crystal & system & theory & remark & result \\
\hline
the reaction Mo((CH3)3CNH2)((CH3)3CN)(NH)* → Mo((CH3)3CN)(NH)* + (CH3)3CNH2* on Mo/N-terminated β-Mo2N(001) & - & harmonic transition-state theory on optB88-vdW//rev-vdW-DF2 & the same calculation in rev-vdW-DF2 missed its lab check on barriers & log10 of the forward rate constant in s⁻¹ (200 °C) 9.9; log10 of the forward rate constant in s⁻¹ (300 °C) 10.7; log10 of the forward rate constant in s⁻¹ (400 °C) 11.3 \\
the reaction (CH3)3CNH2* → CH3C(CH2)(CH3)NH2* + H* on Rh(111) precovered with 7.9 CO per nm² & 1.01 nm² cell & harmonic transition-state theory on RPBE//rev-vdW-DF2 & may be too fast, as any rise to the separated fragments isn't counted; the reactant is unbound in this method, so this means little & log10 of the forward rate constant in s⁻¹ (200 °C) 3.7; log10 of the forward rate constant in s⁻¹ (300 °C) 5.3; log10 of the forward rate constant in s⁻¹ (400 °C) 6.3 \\
the reaction NO* → N* + O* on Si/Ti-terminated Ti5Si3(0001) & - & harmonic transition-state theory on r2SCAN+rVV10//rev-vdW-DF2 & the same calculation in rev-vdW-DF2 missed its lab check on barriers; run without spin, with rev-vdW-DF2's change with spin added; the program warned about an electronic state & log10 of the forward rate constant in s⁻¹ (200 °C) 10.8; log10 of the forward rate constant in s⁻¹ (300 °C) 11.2; log10 of the forward rate constant in s⁻¹ (400 °C) 11.4 \\
cleavage of SiH$_4$* into SiH$_3$* + H* on a CoSi$_2$(111) slab terminated by Si and pre-covered by 6.3 CH$_2$CHCH$_2$ per nm² & 1.12 nm² of surface per periodic cell & harmonic transition-state theory on RPBE//rev-vdW-DF2 & the surface itself rearranges; the barrier may be too high, as the path starts above the reactants' lowest state; the layer rearranges into a higher form than its reference, and a lower one may exist; the search may have missed a lower arrangement of the layer; the barrier may be too low, as DFT didn't follow the whole path; the reactant is unbound in this method, so this means little & log10 of the forward rate constant in s⁻¹ (200 °C) -17.7; log10 of the forward rate constant in s⁻¹ (300 °C) -12.7; log10 of the forward rate constant in s⁻¹ (400 °C) -9.1 \\
reaction AlH(N(CH3)2)2* → Al(N(CH3)2)2* + H* on Al/Ru-terminated RuAl(110) & - & harmonic transition-state theory on r2SCAN+rVV10//rev-vdW-DF2 & the same calculation in rev-vdW-DF2 missed its lab check on barriers; the slab's lower magnetic state isn't used & log10 of the forward rate constant in s⁻¹ (200 °C) 10.8; log10 of the forward rate constant in s⁻¹ (300 °C) 11.2; log10 of the forward rate constant in s⁻¹ (400 °C) 11.6; log10 of the reaction probability per collision from the gas (300 °C) 0.0 \\
loss of one H atom from adsorbed Ir(CH$_2$CHCH$_2$)$_3$ to the Ir(211) surface, leaving Ir(CH$_2$CHCH$_2$)$_2$(CH$_2$CCH$_2$)* and H*, at a NH precoverage of 7.7 per nm² & 1.82 nm² of surface per periodic cell & harmonic transition-state theory on RPBE//rev-vdW-DF2 & may be too fast, as any rise to the separated fragments isn't counted; the reactant is unbound in this method, so this means little & log10 of the forward rate constant in s⁻¹ (200 °C) 5.2; log10 of the forward rate constant in s⁻¹ (300 °C) 6.5; log10 of the forward rate constant in s⁻¹ (400 °C) 7.4 \\
reaction Mo(C6H6)2* → Mo(cyclo[CCHCHCHCHCH])(C6H6)* + H* on Si-terminated tetragonal MoSi2(112) precovered with 6.1 Cl per nm² & 1.65 nm² of surface per periodic cell & harmonic transition-state theory on optB88-vdW//rev-vdW-DF2 & the same calculation in rev-vdW-DF2 missed its lab check on clean surfaces' barriers; the surface itself rearranges; includes a transfer of charge that depends on the cell, and is probably overstated; the layer rearranges into a higher form than its reference, and a lower one may exist; the search may have missed a lower arrangement of the layer; may include a further rebuilding of the surface; only an estimate, as no saddle converged; may be too fast, as any rise to the separated fragments isn't counted & log10 of the forward rate constant in s⁻¹ (200 °C) -1.9; log10 of the forward rate constant in s⁻¹ (300 °C) 0.3; log10 of the forward rate constant in s⁻¹ (400 °C) 2.0 \\
the reaction Cu(CF2C(O)CHC(CF3)O)(cod)* → Cu(cod)* + CF2C(O)CHC(CF3)O* on Al/Cu-terminated η2-CuAl(001) (axes b < c < a) & cod: 1,5-cyclooctadiene & harmonic transition-state theory on optB88-vdW//rev-vdW-DF2 & the same calculation in rev-vdW-DF2 missed its lab check on barriers & log10 of the forward rate constant in s⁻¹ (200 °C) 9.9; log10 of the forward rate constant in s⁻¹ (300 °C) 10.7; log10 of the forward rate constant in s⁻¹ (400 °C) 11.2; log10 of the backward rate constant in s⁻¹ (300 °C, per site at unit coverages) 5.5 \\